crystal  symmetry  case  measured  theory  remark  electron effective mass [m_0]
monoclinic InAl7N4P4  Cm  -  -  DFT-PBE  -  0.22
YScInN3  P-3m1  P-3m1 order with 33% unlike pairs  -  DFT-PBE  -  0.49
trigonal MoWSSe3  P3m1  -1% [11-20] uniaxial strain  -  DFT (LDA)  doubtful  0.52
monoclinic Ge3SiO8  P2/m  under biaxial strain of +2.4% in the (010) plane  -  PBE+D3(BJ)  -  0.28
monoclinic Al3InO6  C2/m  -  -  DFT-PBEsol  -  0.34
orthorhombic Ga4PAs3  Amm2  under biaxial strain of -1.5% in the (001) plane  GaP0.25As0.75 (alloy, F-43m): electron mass = 0.15 m_e (5.7e+18 carriers per cm³, 300 K, n-type, reflectivity and Faraday rotation)  DFT-r2SCAN  -  0.09
monoclinic Cu5Tl3O4  C2  -  -  DFT-PBEsol  doubtful  0.67
monoclinic InSc6YN8  C2/m  +1.6% [001] uniaxial strain  -  DFT-PBE  -  0.28
anti-bixbyite triberyllium diphosphide  -  -  -  DFT-PBEsol  -  0.29
rhombohedral TaNaN2  R-3m  using the CuTaN2 cell parameters  -  LDA+U  -  0.76
RbBiO2  R-3m  -  -  revPBE+D3(BJ)  -  0.34
NiPtF6  R-3  +1.5% biaxial strain in the (0001) plane, other dimensions held  -  DFT (LDA)  doubtful  7.05
theta-aluminum(III) oxide  -  +2% [001] uniaxial strain  -  DFT-PBE  -  0.38
AlPb2NbO6  Pmm2  -  -  DFT-r2SCAN  doubtful  1.12
rhombohedral ZnMgGe2O6  R3  using the MgZnSn2O6 cell parameters  -  PW91  -  0.22
orthorhombic WSnO5  Pmn21  under biaxial strain of -3% in the (001) plane  -  vdW-DF2  -  0.44